polar orthorhombic (Pca21) Hf0.5Zr0.5O2 with Sc on 6.25% of the cation sites and compensating vacancies on 1.56% of the O sites, (111) film at +1% biaxial strain, one quasi-random Hf15Zr15Sc2O63 cell, single domain, axis 1 the long one and 3 along the polarization as counted from fluorite
functional: DFT-LDA
remark: not checked against measurements
clamped-film piezoelectric coefficient d$_{33}$,f along the film normal: -0.45 pm/V

wurtzite AlN with Sc on 8.33% of the cation sites, (0001) film at +3% biaxial strain, one quasi-random Al44Sc4N48 cell, single domain
functional: r²SCAN+rVV10
remark: not checked against measurements
clamped-film piezoelectric coefficient d$_{33}$,f along the film normal: 10.17 pm/V

wurtzite-type AlN containing Hf at 6.25% of cation sites and charge-balancing cation vacancies at 2.08% of cation sites, (0001) film at +1% biaxial strain, one quasi-random Al44Hf3N48 cell, single domain
functional: DFT (r2SCAN)
remark: the same calculation in r2SCAN+rVV10 missed its lab check
clamped-film piezoelectric coefficient d$_{33}$,f along the film normal: 6.29 pm/V

polar orthorhombic (Pca21) Hf0.5Zr0.5O2 with Si on 6.25% of the cation sites, (001) film at -2% biaxial strain, one quasi-random Hf15Zr15Si2O64 cell, single domain, axis 1 the long one and 3 along the polarization as counted from fluorite
functional: DFT-LDA
remark: not checked against measurements
clamped-film piezoelectric coefficient d$_{33}$,f along the film normal: -3.52 pm/V

wurtzite Al$_{0.67}$Sc$_{0.33}$N with 8.33% La on the cation sublattice, (0001) film at -1% biaxial strain, one quasi-random Al28Sc16La4N48 cell, single domain
functional: DFT (PBEsol)
remark: the same calculation in r2SCAN+rVV10 missed its lab check
clamped-film piezoelectric coefficient d$_{33}$,f along the film normal: 11.04 pm/V

polar orthorhombic (Pca21) HfO$_2$ with Sr on 3.12% of the cation sites and compensating vacancies on 1.56% of the O sites, (111) film at -3% biaxial strain, one quasi-random Hf31SrO63 cell, single domain, axis 1 the long one and 3 along the polarization as counted from fluorite
functional: r²SCAN+rVV10
remark: not checked against measurements
clamped-film piezoelectric coefficient d$_{33}$,f along the film normal: -4.12 pm/V

polar orthorhombic (Pca21) ZrO2 with Y on 6.25% of the cation sites and Ta on 6.25% of the cation sites, (001) film at 0% biaxial strain, one quasi-random Zr28Y2Ta2O64 cell, single domain, axis 1 the long one and 3 along the polarization as counted from fluorite
functional: DFT-LDA
remark: not checked against measurements
clamped-film piezoelectric coefficient d$_{33}$,f along the film normal: -4.92 pm/V

polar orthorhombic (Pca21) Hf0.5Zr0.5O2 with Al on 12.5% of the cation sites and compensating vacancies on 3.12% of the O sites, stress-free, one quasi-random Hf14Zr14Al4O62 cell, single domain, axis 1 the long one and 3 along the polarization as counted from fluorite
functional: DFT (PBEsol)
remark: not checked against measurements; a more distorted form of the stress-free polar phase is lower; linear only in small strains
effective thin-film piezoelectric constant d33,f, clamped in plane, along c: -8.03 pm/V

polar orthorhombic (Pca21) Hf0.5Zr0.5O2 with Ce on 6.25% of the cation sites, (111) film at 0% biaxial strain, one quasi-random Hf15Zr15Ce2O64 cell, single domain, axis 1 the long one and 3 along the polarization as counted from fluorite
functional: r²SCAN+rVV10
remark: not checked against measurements
clamped-film piezoelectric coefficient d$_{33}$,f along the film normal: -2.64 pm/V

wurtzite AlN with Zn on 16.7% of the cation sites and Ti on 16.7% of the cation sites, (0001) film at +2% biaxial strain, one quasi-random Al32Zn8Ti8N48 cell, single domain
functional: DFT (PBEsol)
remark: the same calculation in r2SCAN+rVV10 missed its lab check
clamped-film piezoelectric coefficient d$_{33}$,f along the film normal: 11.03 pm/V

wurtzite GaN with 33.3% Lu on the cation sublattice, (0001) film at +1% biaxial strain, one quasi-random Ga32Lu16N48 cell, single domain
functional: DFT (r2SCAN)
remark: the same calculation in r2SCAN+rVV10 missed its lab check
clamped-film piezoelectric coefficient d$_{33}$,f along the film normal: 9.35 pm/V

wurtzite AlN with 50% Sc on the cation sublattice, (0001) film at 0% biaxial strain, one quasi-random Al24Sc24N48 cell, single domain
functional: r²SCAN+rVV10
remark: not checked against measurements
clamped-film piezoelectric coefficient d$_{33}$,f along the film normal: 31.93 pm/V